Simulation summary

wurtzite GaN with Be on 8.33% of the cation sites and O on 8.33% of the anion sites (stress-free, one quasi-random Ga44Be4N44O4 cell, single domain) was studied in r2SCAN (remark: the same calculation in r2SCAN+rVV10 missed its lab check), where its piezoelectric coefficient d33 equals 2.6 pm/V, its piezoelectric coefficient d31 equals -0.2 pm/V, its piezoelectric coefficient d15 equals -1.1 pm/V and its clamped-film piezoelectric coefficient d33,f along c equals 2.51 pm/V.
an O vacancy in amorphous In-Zn oxide (In:Zn = 1:2) (156-atom sample no. 2) was studied in HSE06 (relaxed in HSE06) + transition-state theory with r²SCAN prefactors (remark: a learned potential made the glass; not checked against measurements; corrected for the glass's own relaxation), where its Arrhenius Ea of defect diffusivity D, charge +2, 100–400 °C equals 1.16 eV and its log₁₀(D₀ / cm² s⁻¹) for charge state +2, 100–400 °C equals -0.4.
Within r²SCAN-D4//ωB97X-D3(BJ), the reactant-side complex (gas-phase silylation, YCl3 + Si2H6 → Y(SiH3)Cl2 + SiH3Cl) (singlet state) (remark: not checked against measurements) is found to have a ΔH(298 K) relative to separated reactants of -42.6 kJ/mol.
Within PBEsol on rescaled r²SCAN geometries, interstitial O (O(i)) in Mo3Al (space group Pm-3n, no. 223) (lowest-energy site, O referenced to gas-phase O2) (remark: not checked against measurements) is found to have a solution energy E_sol excluding zero-point energy of -0.06 eV and a solution energy E_sol with r²SCAN ZPE of 0.00 eV.